r²SCAN gives SrCaMgTeO6 [No. 8] (remark: without LO-TO splitting) a maximum zone-center phonon frequency (no LO-TO splitting) of 765 cm-1.

HISS predicts that Tl2Ga2S3Te [P3m1] (at 2 GPa) has a calculated bandgap energy of 0.95 eV.

TM predicts that CsYO2 [No. 194] has a mean atomic volume of 18.3 Å³ per atom.

r²SCAN predicts that TaMo8 [I4/mmm] (at 4.5 GPa) has a N(E) within ~0.2 eV of E_F of 0.481 states/eV per atom.